Formula & Space group & Case & Theory & Remark & Result & lab value \\
\hline
TaWMo2 & Fm-3m & - & PBE & - & N(E) within ~0.2 eV of EF 0.466 states/eV per atom; mean Fermi velocity ⟨vF⟩ 7.123 10⁵ m/s; Hill shear modulus 116.4 GPa; Hill-averaged Young's modulus 303.2 GPa; elastic constant C11 450.1 GPa; elastic constant C12 159.1 GPa & - \\
Al4PAs3 & Cm & neutral As vacancy (site 4 of 4), 32-atom cell & PBEsol & - & calculated energy gap between occupied and unoccupied states 0.000 eV & - \\
CuMnSe2 & R-3m & - & PET-OMat-S (machine-learned potential) & - & E_form -0.25 eV/atom & - \\
monoclinic ZrO2 & P21/c & (010) surface, 10.4 Å film & rigid-ion Morse (force field) & - & surface energy 3.88 J/m² & ZrO2 (monoclinic, P21/c): mean surface energy = 1.9 J/m² (surface enthalpy, derived from experimental data) \\
CdMnS2 & R3m & (11-20) surface, 4.1 Å film & PBE & not the ground state & mean nearest-neighbour distance 2.374 angstrom; film thickness t from the outermost nuclear positions 2.505 angstrom; smallest interatomic separation 2.336 angstrom & - \\
A15 Nb3Ge & Pm-3n & antimony-for-germanium substitution, on 1 of 8 sublattice sites & r2SCAN+rVV10 & doubtful: it includes the strain energy of another functional's geometry & substitution energy E_sub -0.08 eV & - \\
Si2CGe & R3m & Ga substituting for Si (next to 4 C), 1 in 16 & GFN1-xTB (tight binding) & - & N(E) within ~0.4 eV of EF 0.121 states/eV per atom & - \\
ZrTaTe4 & P-3m1 & - & LDA & - & N(E) within ~0.4 eV of EF 0.503 states/eV per atom & - \\
(11-20) NaBiS2 surface & R-3m & 8.1-Å-thick slab & PBE & - & mean nearest-neighbour distance 2.635 angstrom; film thickness t from the outermost nuclear positions 6.088 angstrom; smallest interatomic separation 2.575 angstrom & - \\
(11-20) 2H-GaP surface & - & 7.7-Å-thick slab & HSE06@PBE & - & E_vac − E_CBM 3.54 eV & GaP (F-43m): electron affinity = 4 eV (300 K) \\
ScAlCS & Pmm2 & neutral antisite aluminum on the scandium sublattice, 32-atom simulation cell, with respect to the elemental phases & LDA & doubtful: it includes the strain energy of another functional's geometry & formation enthalpy 1.06 eV & - \\
zinc-blende InBi & - & lead-for-indium substitution, on 1 of 16 sublattice sites & PBEsol & - & N(E) within ~0.4 eV of EF 0.174 states/eV per atom & - \\
SnGeO4 & Cmmm & - & PBEsol & - & a 6.451 angstrom; b 6.563 angstrom; lattice parameter c 3.060 angstrom; volumetric mass density 6.546 g/cm³; mean nearest-neighbour distance 1.929 angstrom; mean interatomic distance between germanium and its 6 nearest neighbouring atoms 1.924 angstrom & - \\
NiPd & - & (110) film, about 8 Å thick ({100} on the underlying cubic axes), with Cu for the outermost Ni & r2SCAN & - & N(E) within ~0.2 eV of EF 0.953 states/eV per atom; spin polarization around the Fermi energy -63.60 %; largest local magnetic moment (spin contribution) 1.000 Bohr magnetons & - \\
TiSi2 & - & (001) film, about 7 Å thick, with Sn for the outermost Si & PBE & - & work function 4.05 eV & - \\
θ-Al2O3 & C2/m & neutral lithium interstitial, supercell size: 30 atoms, chemical potential limit: Al-rich & r2SCAN+D3(BJ)-ATM & doubtful: it includes the strain energy of another functional's geometry & formation enthalpy 3.33 eV & - \\
ZrNb3C4 & R-3m & oxygen-for-carbon substitution (next to 6 Nb), on 1 of 16 sublattice sites & PBEsol & - & N(E) within ~0.4 eV of EF 0.302 states/eV per atom & - \\
(11-20) TaRu surface & R-3m & 8.7-Å-thick slab & LDA & - & N(E) within ~0.2 eV of EF 1.080 states/eV per atom & - \\
AlInN2 & Cm & carbon-for-nitrogen substitution (site 3 of 4), on 1 of 16 sublattice sites & PET-OMAD-S (machine-learned potential) & - & substitution energy E_sub 3.53 eV & - \\
TaNbC2 & P-3m1 & neutral vacancy on the tantalum sublattice, 32-atom simulation cell, with respect to the elemental phases & PW91 & doubtful: it includes the strain energy of another functional's geometry & formation enthalpy 5.89 eV & - \\
Au6Cu & R-3m & - & PBE & - & N(E) within ~0.2 eV of EF 0.301 states/eV per atom & - \\
SnTiS4 & P-3m1 & vanadium-for-titanium substitution, on 1 of 4 sublattice sites & PBE+D3(BJ) & doubtful & M_tot per cell 1.003 Bohr magnetons & - \\
Mg2ZnO3 & P-3m1 & fluorine-for-oxygen substitution (next to 3 Mg and 3 Zn), in-plane biaxial strain of +3%, (0001) orientation (pseudocubic {111}), 1-in-12 substitution & PBEsol & - & substitution energy E_sub 1.12 eV & - \\
(110) MgO surface & - & 6.0-Å-thick slab & PBE & - & E_vac − E_CBM 2.77 eV & MgO (rocksalt, Fm-3m): electron affinity = 0.85 eV (300 K) \\